First-principles data

amorphous InGaZnO4 of low density (5.53 g/cm³), H atom (neighbours In at 1.68 Å (which has 3 O); nearest O at 2.36 and 2.58 Å) at an O vacancy with one H 2.4 Å away (charge 0; as H on metal; the missing O was bonded to 2 In and 1 Zn; the metals nearest to the vacant site are In at 1.9 Å, In at 2.3 Å, Zn at 2.4 Å, In at 3.2 Å and Zn at 3.3 Å)
functional: LAK on r²SCAN geometries
remark: not checked against measurements; a learned potential made the glass; this form is never the stable one in HSE06
¹H isotropic hyperfine parameter a: 80.6 MHz
smallest-magnitude eigenvalue of the ¹H hyperfine matrix: 79.3 MHz
A_mid(¹H) (hyperfine principal value of intermediate magnitude): 79.6 MHz
largest-magnitude principal value of the ¹H hyperfine tensor: 83.1 MHz

bare Ge(100), with buckled dimers (p(2×2)), band of the rock of CH3 bonded to C (mixed with the skeletal bend at N bonded to two C and Hf; skeletal bend at Hf bonded to two Ge and three N; the 3rd highest in wavenumber of 3 such; one mode per cell) at the reacting site after the step Hf(NEtMe)4 → Hf(NEtMe)3* + NEtMe*, 1.3 nm² cell
functional: r²SCAN+rVV10
remark: the product may have lower forms
contribution of the assigned motion to the band: 29 %

diamond cubic Si (Fd-3m), pair made of the Cr interstitial and Zn on a lattice site, in its lowest form at each charge
functional: DFT-r2SCAN
(0/-1) level relative to the valence band maximum: 0.67 eV
pressure dependence of the (0/-1) level above E_V, d(E_T − E_V)/dP: -1 meV/GPa
shift per unit pressure of the (0/-1) trap depth measured from the conduction band edge, E_C − E_T: -16 meV/GPa

fragmentation CCHCHCHCC(a) → CHCHCHC(a) + C2(a) on (210)-oriented TiSi with silicon termination (axis convention b < c < a)
functional: rev-vdW-DF2
remark: a much lower path may exist
stretched C–C distance of the dissociating bond in the transition state: 1.98 Å
imaginary frequency of the transition state (magnitude, rigid slab): 232 cm⁻¹
net atomic Bader charges summed over the adsorbate in the transition state: -3.82 e
ZPE correction to the forward barrier: -0.11 eV

CHNH2(a) → CNH2(a) + H(a) on the Pt(111) facet
functional: optB88-vdW//rev-vdW-DF2
remark: not checked against measurements
reaction energy with each species adsorbed separately: -0.35 eV

wurtzite GaN (P63mc), Ca on Ga's site next to interstitial Li, charge +1, spin 1/2, about Cs symmetry, nucleus: Ca with 5 N at 2.17 to 2.88 Å and 1 Li at 2.47 Å, part of the defect, 2.17 Å from the atom with the most spin
functional: DFT-HSE06
remark: the isotropic part lacks core polarization
isotropic hyperfine coupling constant a_iso of ⁴³Ca: -20.1 MHz
anisotropic ⁴³Ca hyperfine constant b (A∥ = a + 2b): -8.80 MHz

hydroxylated MgO(111), with 13.1 bridging OH per nm², etch step *Mg + *OH + HF(g) + HF(g) → *Mg-F + HF(g) + H2O(g) (HF turning OH into H2O, with a second HF as the proton's relay), 0.91 nm² cell
functional: RPBE//r²SCAN+rVV10
remark: not checked against measurements
overall reaction energy at the best site identified (reactants and products both separated): -1.05 eV

the reaction (CH3)2NNH2* → N(CH3)2* + NH2* on Mo(110) precovered with 10.7 F per nm², 1.12 nm² cell
functional: harmonic transition-state theory on RPBE//rev-vdW-DF2
remark: the layer has a lower arrangement that the search missed; the layer rearranges into a higher form than its reference, and a lower one may exist; any barrier to entering the layer is left out; may be too fast, as any rise to the separated fragments isn't counted
log10 of the reactive sticking coefficient at 300 °C, neglecting site blocking by the layer: -4.2